* monoclinic HfO2 (P21/c), pair made of a Sn-for-Hf substitution and a vacancy on the O sublattice, O site surrounded by 3 Hf atoms averaging 2.08 Å away, m_tot(q = -1) = 1 μB, m_tot(q = -2) = 0 μB: HISS (remark: this method missed its lab check) transition level above valence band (-1/-2) 5.79 eV, transition level below conduction band (-1/-2) 0.78 eV